Computed values

Cd₂HgS₂Se (space group P3m1), point defect Bi_Cd (next to 3 S and 1 Se), 1 in 8
functional: DFT-r2SCAN
a: 4.295 Å
cell length c: 10.44 Å
average of the 4 shortest interatomic distances from the doping site: 2.756 Å
per-atom volume change ΔV/V_0: 3.561 %

Ti₃TaSi₈ (space group Amm2)
functional: DFT-r2SCAN
DOS near E_F (about ±0.4 eV): 0.320 states/eV per atom

SnPtS₄ (space group Imma)
functional: SevenNet-0 (machine-learned potential)
remark: without LO-TO splitting
highest phonon wavenumber at q = 0 (without LO–TO splitting): 329 cm^-1

In₄GaP₅(112̄0) surface (space group R3m), 6.1 Å film
functional: DFT-PBEsol
ionization potential: 5.3 eV

BAl₃P₄ (space group Cc)
functional: PBE0
theoretical band gap: 2.6 eV

WMo₂S₆, 2D form
functional: r²SCAN+D3(BJ)
electron affinity (EA): 4.4 eV

Bi₃SbTe₆ (space group Pm), 2D form, 1 layer
functional: PBE+D3(BJ)
mean nearest-neighbour (NN) spacing: 3.055 Å
distance between the outermost atomic planes: 7.559 Å
a: 4.318 Å
unit cell dimension b: 7.487 Å

CuAl2-type Ta₂Ni(101) surface, 3.8 Å film
functional: DFT-PBE
DOS near E_F (about ±0.2 eV): 1.262 states/eV per atom

ZrRuN₂(112̄0) surface (space group R3̄m), 10.0 Å film
functional: PET-OMat-S+D3(BJ) (machine-learned potential)
surface energy per unit area: 3.2 J/m²

GaAlInN₃(112̄0) surface (space group P3m1), 6.1 Å film
functional: DFT-PBEsol
surface energy per unit area: 1.8 J/m²

SrRuO3 (space group Pnma), (100) surface, 8.2 Å film
functional: DFT-PBE
DOS near E_F (about ±0.2 eV): 0.878 states/eV per atom

Na₄SeSO₈ (space group F222), neutral point defect V_O (4-fold site), 28-atom cell
functional: DFT-r2SCAN
avg. 1NN radial relaxation around the defect (+ outward, − inward): -0.246 Å
largest displacement of a host atom: 0.280 Å

GeSi2N4 (space group P21/m)
functional: DFT-PBEsol
theoretical band gap: 3.5 eV

Al₅P₃As₂(112̄0) surface (space group R3m), 3.9 Å film
functional: HSEsol
theoretical band gap: 2.8 eV

Hg₃SSeBr₂ (space group C2)
functional: DFT-r2SCAN
remark: doubtful: it includes the strain energy of another functional's geometry
formation energy per atom: -0.5 eV per atom

Au₂Ag, film with its surfaces parallel to the (0001) planes, about 14 Å thick ({111} on the underlying cubic axes), with Pd for the outermost Au
functional: DFT (LDA)
theoretical band gap: 0.0 eV